Simulation summary

PtPdV6Si4 (Pm), -1% uniaxial strain along [010]; HSE12s; theoretical energy band gap: 0.00 eV
CdB2Te4 (I422); r2SCAN; theoretical energy band gap: 0.00 eV
tetragonal MnGaSn (I4/mmm, no. 139), ferromagnetic order; PBEsol; magnetic moment: 0.71 μ_B/atom
Sc2S3 (Fddd); r2SCAN; mean atomic volume: 21.4 Å³/atom
tetragonal TiIr₂Ni (I-4m2, no. 119); SevenNet-0 (machine-learned potential); mean atomic volume: 13.6 Å³/atom
tetragonal Sn₂CdS₃ (I4/mmm, no. 139); LDA; density of states N(E) averaged over approximately EF ± 0.2 eV: 0.077 states/eV per atom; G_Hill: 29.09 GPa; aggregate Young's modulus Y (VRH): 75.61 GPa; C11: 99.10 GPa; C12: 59.46 GPa; C13: 25.27 GPa
monoclinic ordered MgTe₀.₅S₂.₅ (C2/c, no. 15); PBEsol; density of states N(E) averaged over approximately EF ± 0.4 eV: 0.162 states/eV per atom
rhombohedral Pb₅Sn₂Se₂Te₅ (R3m, no. 160), external pressure of 2 GPa; SevenNet-l3i5 (machine-learned potential); mean atomic volume: 31.6 Å³/atom
orthorhombic Pt₃PbSb₂ (Cmcm, no. 63); r2SCAN; density: 13.45 g cm⁻³; average nearest-neighbor distance ⟨dNN⟩: 2.764 Å; lattice parameter a: 12.66 Å; length of lattice vector b: 7.314 Å; unit cell dimension c: 5.525 Å; Pb-site bond length averaged over the 6 nearest neighbours: 2.878 Å
cubic ZrSi₅N₈ (F-43m, no. 216), in the GeSi₅N₈ lattice; GFN1-xTB (tight binding); theoretical energy band gap: 2.05 eV
orthorhombic SrAg₂GeO₄ (I222, no. 23); vdW-DF-cx (remark: doubtful: it includes the strain energy of another functional's geometry); formation energy per atom: -1.50 eV/atom
TaWCo3Ni3 (Amm2); r²SCAN+rVV10 (remark: doubtful: it includes the strain energy of another functional's geometry); formation energy per atom: -0.09 eV/atom